compound  space group  functional  minimum optical phonon frequency ω_min at the Γ point (imaginary modes negative) [1/cm]
trigonal ordered Si1.5Ge0.5C  No. 156  PET-OMat-S (machine-learned potential)  124.8